With r2SCAN meta-GGA, we obtain for V₄AuGeC₂ in P6̄m2 a ρλ product along the least favorable axis of 18.5 ×10⁻¹⁶ Ω m².